First-principles data

PBEsol (partly with r²SCAN force constants) + T-matrix and Boltzmann transport gives Zr on Al's site in α-Al2O3 in R-3c (neutral, 1 unpaired electron, 1e20 defects/cm³) (remark: the same calculation in r2SCAN missed its lab check; leaves out scattering by the defect's spin or reorientation; sensitive to a small gap between the defect's levels) a mean rate of pure mass-difference scattering of phonons by defects at 2 THz of 0.58 ns⁻¹, a mean rate of pure mass-difference scattering of phonons by defects at 3 THz of 4.4 ns⁻¹, a mean rate of pure mass-difference scattering of phonons by defects at 4 THz of 30 ns⁻¹, a mean rate of pure mass-difference scattering of phonons by defects at 6 THz of 170 ns⁻¹, a mean rate of pure mass-difference scattering of phonons by defects at 8 THz of 76 ns⁻¹ and a mean rate of pure mass-difference scattering of phonons by defects at 12 THz of 37 ns⁻¹. HSE06 (partly with r²SCAN force constants) + T-matrix and Boltzmann transport predicts that Sr incorporated on the Ga sublattice (SrGa) in beta-Ga$_2$O$_3$ in C2/m (1×10²⁰ defects per cm³ on octahedral gallium sites, each of charge -1, ignoring scattering by free electrons and holes) (remark: the same calculation in r2SCAN missed its lab check on dopants that give free carriers; the longest shear waves are probably too slow) has a mean rate of pure mass-difference scattering of phonons by defects at 1 THz of 0.0054 ns⁻¹. r²SCAN + T-matrix and Boltzmann transport gives Si incorporated on the O sublattice (SiO) in cubic In$_2$O$_3$ (charge state +4, off-site Si (interstitial–vacancy-like), free-carrier scattering neglected, defect concentration 1×10²⁰ cm⁻³) (remark: this method missed its lab check on dopants that give free carriers) a mean rate of pure mass-difference scattering of phonons by defects at 0.5 THz of 0.00017 ns⁻¹, a mean rate of pure mass-difference scattering of phonons by defects at 1 THz of 0.0026 ns⁻¹, a mean rate of pure mass-difference scattering of phonons by defects at 1.5 THz of 0.013 ns⁻¹, a mean rate of pure mass-difference scattering of phonons by defects at 2 THz of 0.042 ns⁻¹, a mean rate of pure mass-difference scattering of phonons by defects at 3 THz of 0.15 ns⁻¹ and a mean rate of pure mass-difference scattering of phonons by defects at 4 THz of 0.20 ns⁻¹. r²SCAN + T-matrix and Boltzmann transport gives Al incorporated on the Zn sublattice (AlZn) in ZnTe in F-43m (defect charge +1, concentration 1e20 cm⁻³, carrier-phonon scattering not included) (remark: this method missed its lab check on dopants that give free carriers) a mean rate of pure mass-difference scattering of phonons by defects at 0.5 THz of 0.0081 ns⁻¹, a mean rate of pure mass-difference scattering of phonons by defects at 1 THz of 0.20 ns⁻¹, a mean rate of pure mass-difference scattering of phonons by defects at 1.5 THz of 2.5 ns⁻¹ and a mean rate of pure mass-difference scattering of phonons by defects at 2 THz of 10 ns⁻¹.